[rev-vdW-DF2] bond scission in SiBrCH3* to give CH3* and SiBr* on ZrSi2(021) with Si termination (axis convention c < a < b) (remark: this method missed its lab check): intrinsic activation energy of the surface step, from the adsorbed reactant = 1.36 eV
[HSE] wurtzite AlN [P63mc], Ge on Al's site next to Ti on Al's site, in its lowest form at each charge (remark: the pair may not be bound; not checked against measurements): defect relaxation volume in charge state +2 at EF = E_VBM = 3.8 Å³, defect relaxation volume in charge state +2 at EF = E_CBM = 17.8 Å³, strain derivative of the defect formation energy, dE_f/dε, for biaxial tension in the (001) plane, q = +2, EF at the VBM = 99 meV/%, dE_f/dε for uniaxial stress ∥ [100] (ε > 0 in tension, q = +2, EF = E_VBM, min. over orientations) = 29 meV/%, max ∂E_form/∂ε for [100] uniaxial stress, tension positive, maximum taken over orientations, charge state q = +2, εF = VBM = 40 meV/%
[r²SCAN with semicore states] non-crystalline In-Zn oxide of metal composition In:Zn = 1:1, O atom (bonded to 3 In and 1 Zn at 2.09 to 2.19 Å), defect-free, quenched sample 6 (remark: such values missed their lab check; a learned potential made the glass): electric quadrupole coupling constant C_Q of the O-17 nucleus = 1.30 MHz
[HSE] ordered Hf0.5Zr0.5O2 [Pc, No. 7], manganese dopant on a hafnium site (MnHf), polar orthorhombic phase, Hf and Zr in alternate (001) planes, charge -2, spin 5/2, about C1 symmetry, nucleus: Mn with 6 O at 2.09 to 2.34 Å, part of the defect and with the most spin: integrated spin magnetization in the atom's Voronoi volume = 4.668 electrons, s-projected spin magnetization within the atom's PAW sphere = 0.020 electrons, p-orbital spin population in the atom's PAW sphere = 0.020 electrons, d-orbital spin population in the atom's PAW sphere = 4.548 electrons
[transition-state theory on HSE06-D3(BJ)//r²SCAN+rVV10 with a CCSD(T) cluster correction] NH2/NH-terminated β-Si3N4(0001) (6.0 and 6.0 nm⁻², respectively), reaction N-Ti(NMe2)3* + NH3 + NH3 → N-Ti(NH2)(NMe2)2* + HNMe2 + NH3 (co-reactant's ligand exchange; following N-H* + Ti(NMe2)4 → N-Ti(NMe2)3* + HNMe2; the grafted Ti is bonded to one NH of the surface), 1.50 nm² cell (remark: r2SCAN+rVV10 missed its lab check on barriers): common logarithm of the rate coefficient in s⁻¹ for reaction from the adsorbed state at T = 100 °C = -0.6, common logarithm of the rate coefficient in s⁻¹ for reaction from the adsorbed state at T = 200 °C = 1.9, common logarithm of the rate coefficient in s⁻¹ for reaction from the adsorbed state at T = 300 °C = 3.5, common logarithm of the rate coefficient in s⁻¹ for reaction from the adsorbed state at T = 400 °C = 4.6
[rev-vdW-DF2] α-cristobalite SiO2(101) surface with 4.9 single silanol groups per nm², band of the Si-O stretch of O bonded to Ru and Si (mixed with the bend of OH bonded to Ru and Si; one mode per cell) at the reacting site after the step O-Ru(EtCp)* + N2H4 → O-Ru(NHNH2)* + EtCpH (earlier: Ru(EtCp)(dmpd) binds at O-H and loses dmpd as Hdmpd; dmpd = 2,4-dimethylpentadienyl), 1.6 nm² cell (remark: the product may have lower forms): mean length of the bonds involved in the stretch = 1.601 Å
[HSE06 on r²SCAN geometries] amorphous 2:3:1 indium-gallium-zinc oxide, O atom (bonded to 1 In and 2 Ga; 3.82 Å from the defect) at an O vacancy (charge +2; the missing O was bonded to 2 In, 1 Ga and 1 Zn; nearest metals In at 2.0 Å, Zn at 2.0 Å, In at 2.4 Å, Ga at 2.6 Å and Ga at 3.6 Å) (remark: such values missed their lab check; a learned potential made the glass): electric quadrupole coupling constant C_Q of the O-17 nucleus = 5.33 MHz
[r²SCAN+rVV10] short-circuited Ru(0001)/wurtzite Al0.67Sc0.33N(0001)/Ru(0001) capacitor, 8 cation planes thick, ordered alloy with zigzag chains of the rarer cation, hcp Ru strained to fit the film, abrupt single-domain model, with 1 N added for each outermost cation at its top interface, polarized toward the top interface, at the interface that the polarization points away from (remark: not checked against measurements): d(outermost film cations–first electrode plane) = 2.56 Å, rumpling of the electrode's first atomic plane = 0.21 Å, Bader charge per unit area of the electrode half nearer the interface = 2.03 e/nm², average Bader charge of the film's outermost N atoms = -1.92 e, maximum protrusion of film nitrogen beyond the film's outermost cations = 0.83 Å
[r²SCAN+rVV10] Hf(MeCp)2Me(OMe) adsorbed on bare Ru(0001), coverage 0.63 per nm², intact (remark: partly dissociated, with a bond stretched by over 18%; at best metastable, as a reacted form is lower in r2SCAN+rVV10): maximum adsorption-induced Hf–O bond length change = 0.043 Å
[HSE06 ΔSCF on r²SCAN geometries] amorphous In-Ga-Zn oxide (In:Ga:Zn = 3:1:1), O atom (of a hydroxyl; neighbours In at 2.10 Å (which has 6 O), In at 2.11 Å (5 O), In at 2.25 Å (6 O); H at 0.991 Å; 0.99 Å from the defect) at interstitial H (charge +1; as a hydroxyl; nearest metals In at 2.3 Å, In at 2.6 Å, In at 2.7 Å, In at 2.9 Å and In at 3.3 Å) (remark: a learned potential made the glass; includes a lasting rearrangement of the glass; without the cell's charged background, about 0.2 eV higher per unit of positive charge): oxygen 1s core-level binding energy minus its mean value in the film without defects = 1.36 eV
[r²SCAN] amorphous 3:1:2 indium-gallium-zinc oxide, In atom (bonded to 6 O; 3.44 Å from the defect) at interstitial H (charge +1; as a hydroxyl; nearest metals Ga at 2.3 Å, In at 2.7 Å, In at 2.7 Å, In at 2.9 Å and In at 2.9 Å) (remark: such values missed their lab check, which had only other elements; a learned potential made the glass; includes a lasting rearrangement of the glass): QCC C_Q for In-115 = -186 MHz, EFG asymmetry parameter η = 0.37
[PBE0-D3(BJ)/SMD//B3LYP-D4] the aqueous cleavage of the Sc-O bond of ScCl2(H2O)-OSc(OH)2(H2O) (a cluster model of Sc2O3) by acid hydrolysis with H3O⁺, 3 further explicit waters, etchant at 1 mol/L, hydrolysis (remark: this method missed its lab check; the metal has fewer neighbors than in many solids, so may react far more easily than its film; the metal may hold too few waters; ωB97M-V's barriers on metals are below measured ones; forms with a further bridge, which can be much lower, were left out): largest free energy barrier at 25 °C measured from the reactants or any preceding minimum = 49.3 kJ/mol, base-10 logarithm of the per-bond Eyring rate in s⁻¹ at 25 °C and an etchant concentration of 1 mol L⁻¹ = 4.2
[r²SCAN] Ti [P63/mmc], Ru migration by the interstitial mechanism (remark: not checked against measurements): formation energy of the highest transition state for Ru migration, referenced to bulk Ru = 1.10 eV
[LAK on r²SCAN geometries] amorphous 1:4:1 indium-gallium-zinc oxide, Zn atom (bonded to 3 O; to 4 O without the defect; 1.92 Å from the defect) at an O vacancy (charge 0; the missing O was bonded to 1 Ga and 2 Zn; nearest metals Zn at 1.5 Å, Ga at 1.7 Å, Zn at 1.9 Å, Ga at 3.2 Å and In at 3.6 Å) (remark: such values missed their lab check; a learned potential made the glass; includes a lasting rearrangement of the glass; the sign means little, as η is near 1): ⁶⁷Zn NQCC (C_Q) = -29.6 MHz
[ωB97M-V//ωB97X-D3(BJ)] product complex of the gas-phase ligand exchange Cu(iPr-amd) + AlI3 → CuI + Al(iPr-amd)I2, singlet; iPr-amd: N,N'-diisopropylacetamidinate (remark: not checked against measurements): H − H(separated reactants) at 298 K = -352.2 kJ/mol
[r²SCAN] GaP, nitrogen dopant on a phosphorus site neighboring a hydrogen interstitial defect (N_{P}–H_{i}), charge 0, C3v symmetry, local vibrational mode: the highest of 4, mainly a stretch of N-H: Δω_harm (H→D at the defect) = -765.2 1/cm, harmonic frequency ratio r = ω(H)/ω(D) for deuterium substitution of the defect's hydrogen = 1.369, change in harmonic vibrational frequency on ¹⁵N labelling of the ¹⁴N atom of the defect = -6.2 1/cm